Calculated properties

According to DFT-PBEsol, Ni on the Al site (Ni$_{\mathrm{Al}}$) in tetragonal TaIr$_3$Al$_2$ [P4/mmm] (substitution level 1/8) has a density of electronic states g(E) within roughly 0.4 eV on either side of the Fermi level of 0.457 states/eV per atom, a near-E$_F$ spin polarization of -5.99 % and a maximum site-projected spin moment of 0.552 μ_B.
At the r2SCAN+SOC level, a neutral P vacancy (site 3 of 3) in La6P5S [C2/m] (36-atom cell) shows a density of electronic states g(E) within roughly 0.4 eV on either side of the Fermi level of 0.330 states/eV per atom.
According to DFT-r2SCAN, cubic AmO$_2$ [Fm$\bar{3}$m] (remark: doubtful) has a density of electronic states g(E) within roughly 0.4 eV on either side of the Fermi level of 0.684 states/eV per atom and a near-E$_F$ spin polarization of 100 %.
According to DFT-HSE06, Te on the Sb site (Te$_{\mathrm{Sb}}$) in monoclinic FrPbSb [C2/m] (substitution level 1/12) has a density of electronic states g(E) within roughly 0.4 eV on either side of the Fermi level of 0.131 states/eV per atom.
At the rVV10 level, orthorhombic WSe$_3$ [Cmcm] shows a density of electronic states g(E) within roughly 0.4 eV on either side of the Fermi level of 0.501 states/eV per atom, a G$_{VRH}$ of 20.00 GPa, a Young's modulus E in the Hill approximation of 50.28 GPa, a highest Gamma-point phonon wavenumber of the calculated cell of 313.2 cm⁻¹ and a polycrystalline Poisson's ratio ν (Hill average) of 0.257.
At the DFT-HSE06 level, Sn on the As site (Sn$_{\mathrm{As}}$) in orthorhombic Ti$_2$As [Pnma] (substitution level 1/8) shows a density of electronic states g(E) within roughly 0.4 eV on either side of the Fermi level of 0.600 states/eV per atom.
According to DFT (LDA), triclinic Cu$_2$Ag$_2$Al$_3$ [P1] has a density of electronic states g(E) within roughly 0.4 eV on either side of the Fermi level of 0.278 states/eV per atom and a mixing energy relative to Ag$_4$Al$_3$ and Cu$_4$Al$_3$ in the R3 structure of 26.01 meV atom⁻¹.
According to DFT-HSE06, Hf3Ir3Co3Al2In [Imm2] has a density of electronic states g(E) within roughly 0.4 eV on either side of the Fermi level of 0.224 states/eV per atom, a near-E$_F$ spin polarization of 87.84 %, a maximum site-projected spin moment of 1.615 μ_B and a mixing energy relative to HfIrCoAl and HfIrCoIn in the F$\bar{4}$3m structure of 3.675 meV atom⁻¹.
At the DFT-PBEsol level, Ag on the Rh site (Ag$_{\mathrm{Rh}}$) in tetragonal NbRh [P4/mmm] (substitution level 1/16) shows a density of electronic states g(E) within roughly 0.4 eV on either side of the Fermi level of 0.824 states/eV per atom.
According to r2SCAN+SOC, Si substituting for Bi in AuBiOS [Cmme] (1 in 8) has a density of electronic states g(E) within roughly 0.4 eV on either side of the Fermi level of 0.135 states/eV per atom.
According to SG4, La4RuAu [C2/c] has a density of electronic states g(E) within roughly 0.4 eV on either side of the Fermi level of 1.093 states/eV per atom.
According to DFT-PBEsol, triclinic Hf$_4$Ti$_2$CN$_5$ [P1] has a density of electronic states g(E) within roughly 0.4 eV on either side of the Fermi level of 0.314 states/eV per atom.